{"compound": "ZrTi3Pt4In2Sb2", "space_group": "C2", "method": "HSE06", "mean distance from the Pt site to its 8 nearest neighbours [Å]": 2.695}